First-principles data

rhombohedral K2Si2B6O (space group R-3m, No. 166) by DFT-r2SCAN => total magnetic moment per atom 0.0 μB per atom